First-principles data

In3AlSb4 (Pmm2) / SCAN+rVV10 / atomic volume 33.0 Å^3/atom
Hf2AlB6 (P6/mmm) / DFT (r2SCAN) / electron-phonon resistivity at 300 K 8.6 uOhm cm